Computed values

Sb4O3 (R-3m) was studied in r²SCAN+rVV10, where its heat of formation equals -0.54 eV/atom. Within r²SCAN+rVV10, MoSnS2Se2 (C2/m) is found to have a heat of formation of -0.49 eV/atom. Within SOGGA11, Zr4Ti2NbBi (Amm2) (remark: doubtful: it includes the strain energy of another functional's geometry) is found to have a heat of formation of -0.10 eV/atom. LaCuAg3Si2 (Amm2) was studied in vdW-DF2 (remark: doubtful: it includes the strain energy of another functional's geometry), where its heat of formation equals -0.10 eV/atom. Within PET-OMAD-S (machine-learned potential), Zr2TiGe2 (P4/mbm) is found to have a heat of formation of -0.86 eV/atom. SrCaInN (Cmcm) was studied in SevenNet-l3i5 (machine-learned potential), where its heat of formation equals -0.65 eV/atom. Within DFT-r2SCAN, MgPb3Se2Te2 (Cmm2) is found to have a heat of formation of -0.71 eV/atom. Within DFT (LDA), CuClI (P21/m) (remark: doubtful: it includes the strain energy of another functional's geometry) is found to have a heat of formation of -0.51 eV/atom. Within DFT-r2SCAN, InGa3PAs3 (Pmm2) is found to have a heat of formation of -0.43 eV/atom. ZrTi2GeO8 (Cm) was studied in rSCAN (remark: doubtful: it includes the strain energy of another functional's geometry), where its heat of formation equals -3.03 eV/atom. Within PET-MAD-S 1.6 (machine-learned potential), Mg2Y3 (P4/mmm) is found to have a heat of formation of -0.09 eV/atom. Within DFT-r2SCAN, HfNbInC (P-3m1) is found to have a heat of formation of -0.70 eV/atom. Within DFT-PBEsol, Co8Ag (I4/mmm) is found to have a heat of formation of 0.15 eV/atom. Within rVV10, C18H10Cl2As2O4 (P2_1/c) is found to have a heat of formation of -0.19 eV/atom. Within DFT-PBEsol, TiZr3S6Se2 (R-3m) is found to have a heat of formation of -1.46 eV/atom. Na2SiS3 (C2/m) was studied in DFT-PBEsol, where its heat of formation equals -1.00 eV/atom.